Calculated properties

a-Si40N40O20, O vacancy (V_O), site-averaged; DFT-HSE06 (remark: this method failed its lab check in oxides; a learned potential made the glass; only 5 of 12 sites gave a value); effective U for charge state 0 2.73 eV
CaYB (Cmcm); DFT-r2SCAN; hull distance 77 meV/atom; cohesive energy 4.37 eV atom⁻¹; density 3.08 g/cm^3
ScCrRh4Al2 (P4/mmm, tetragonal); r²SCAN + spin-orbit coupling; Cr orbital moment for magnetization along the c axis 0.019 Bohr magnetons; m_L(Cr) with spins along the a direction 0.011 Bohr magnetons
ZrAs2 (Pnma); HSE06 + spin-orbit coupling; Seebeck coefficient at zero doping and T = 900 K -6 uV/K
Hf2MnPt9 (P4/mmm, tetragonal); r²SCAN + spin-orbit coupling; Mn orbital moment for magnetization along the c axis 0.029 Bohr magnetons; Mn orbital moment for magnetization along [110] 0.026 Bohr magnetons
Ba2Ir2Si2B (C2/m); DFT-r2SCAN; absolute value of eQV_zz/h at the iridium nucleus 178 MHz; highest ν_NQR(Ir) 88.8 MHz
Co4Ga3Sn (R-3m, rhombohedral); r²SCAN + spin-orbit coupling; MAE/V -0.025 MJ/m³; MCA energy -0.0039 meV per magnetic atom
IrZn2 (P4/mmm, tetragonal), 193Ir Mössbauer spectroscopy; DFT-r2SCAN; quadrupole splitting ΔE_Q of Ir -5.02 mm/s; main component V_zz of the EFG tensor at Ir -32.5 ×10²¹ V/m²; Ir-site field-gradient asymmetry parameter 0.00